First-principles data

## Al2AsSb in P-4m2
r²SCAN and r²SCAN+rVV10 results
remark: signs depend on the cell's orientation
ionic part of the EO coefficient r13: 0.66 pm/V
ionic part of the EO coefficient r51: 0.74 pm/V